Computed values

Q: What does DFT-HSE06 give for RhZn (Pm-3m) (r2SCAN structure)?
A: The product of bulk resistivity and electron mean free path, ρ₀λ, for constant mean free path is 7.33 ×10⁻¹⁶ Ω m².

Task: estimate the DFT-r2SCAN result for fluorite-type PtIn₂ (r2SCAN-optimized geometry).
Answer: product of bulk resistivity and electron mean free path, ρ₀λ, for constant mean free path 9.52 ×10⁻¹⁶ Ω m²

Q: What does DFT-r2SCAN give for L12 Pt3Ag (Pm-3m) (r2SCAN structure)?
A: The product of bulk resistivity and electron mean free path, ρ₀λ, for constant mean free path is 6.98 ×10⁻¹⁶ Ω m².

Q: What does LAK give for tetragonal SnP (r2SCAN-optimized geometry)?
A: The a-axis ρ₀λ figure of merit in the constant-mean-free-path approximation is 9.00 ×10⁻¹⁶ Ω m², the resistivity–mean free path product for transport along c, constant-λ approximation is 80.6 ×10⁻¹⁶ Ω m² and the ratio λ/⟨σ⟩ of mean free path to direction-averaged conductivity (constant λ) is 12.8 ×10⁻¹⁶ Ω m².

Task: estimate the DFT-PBEsol result for monoclinic BaRh₂Si₂ (P2₁/c) (r2SCAN-relaxed structure, b < c < a).
Answer: ratio λ/⟨σ⟩ of mean free path to direction-averaged conductivity (constant λ) 34.0 ×10⁻¹⁶ Ω m²

Q: What does r²SCAN+SOC give for NbIr (Pmma) (remark: not checked against measurements; the phonons aren't converged; the lattice has imaginary phonons at 295 K in one or more functionals)?
A: The a-axis ρ₀λ figure of merit in the constant-mean-free-path approximation is 12.2 ×10⁻¹⁶ Ω m², the resistivity–mean free path product for transport along b, constant-λ approximation is 6.68 ×10⁻¹⁶ Ω m², the resistivity–mean free path product for transport along c, constant-λ approximation is 8.87 ×10⁻¹⁶ Ω m² and the direction-averaged ρ₀λ product (constant mean free path approximation) is 8.70 ×10⁻¹⁶ Ω m².

Task: estimate the r²SCAN+SOC result for Pd8In2Se (P4/mmm) (r2SCAN structure).
Answer: a-axis ρ₀λ figure of merit in the constant-mean-free-path approximation 25.7 ×10⁻¹⁶ Ω m², resistivity–mean free path product for transport along c, constant-λ approximation 39.9 ×10⁻¹⁶ Ω m² and ratio λ/⟨σ⟩ of mean free path to direction-averaged conductivity (constant λ) 29.1 ×10⁻¹⁶ Ω m²

Task: estimate the r²SCAN+SOC result for cubic SrPtSi (P2₁3) (r2SCAN-optimized geometry).
Answer: product of bulk resistivity and electron mean free path, ρ₀λ, for constant mean free path 42.5 ×10⁻¹⁶ Ω m²

Q: What does r²SCAN+SOC give for tetragonal ZrNi₂Al₅ (I4/mmm) (r2SCAN-optimized geometry)?
A: The a-axis ρ₀λ figure of merit in the constant-mean-free-path approximation is 13.4 ×10⁻¹⁶ Ω m², the resistivity–mean free path product for transport along c, constant-λ approximation is 34.2 ×10⁻¹⁶ Ω m² and the ratio λ/⟨σ⟩ of mean free path to direction-averaged conductivity (constant λ) is 16.8 ×10⁻¹⁶ Ω m².

Q: What does DFT-HSE06 give for hexagonal CaCdGe (P6̄2m) (r2SCAN-optimized geometry) (remark: its Fermi surface is small, so slight doping could change this greatly; this method found a gap on its coarse mesh, which may be false)?
A: The a-axis ρ₀λ figure of merit in the constant-mean-free-path approximation is 522 ×10⁻¹⁶ Ω m², the resistivity–mean free path product for transport along c, constant-λ approximation is 292 ×10⁻¹⁶ Ω m² and the ratio λ/⟨σ⟩ of mean free path to direction-averaged conductivity (constant λ) is 414 ×10⁻¹⁶ Ω m².

Task: estimate the DFT-PBEsol result for trigonal NiCuSb₂ (P3̄m1) (remark: not checked against measurements).
Answer: a-axis ρ₀λ figure of merit in the constant-mean-free-path approximation 9.80 ×10⁻¹⁶ Ω m², resistivity–mean free path product for transport along c, constant-λ approximation 14.5 ×10⁻¹⁶ Ω m² and direction-averaged ρ₀λ product (constant mean free path approximation) 11.0 ×10⁻¹⁶ Ω m²

Q: What does DFT-PBEsol give for tetragonal CuAuSn (I4/mmm) (r2SCAN-optimized geometry)?
A: The a-axis ρ₀λ figure of merit in the constant-mean-free-path approximation is 9.41 ×10⁻¹⁶ Ω m², the resistivity–mean free path product for transport along c, constant-λ approximation is 15.5 ×10⁻¹⁶ Ω m² and the ratio λ/⟨σ⟩ of mean free path to direction-averaged conductivity (constant λ) is 10.8 ×10⁻¹⁶ Ω m².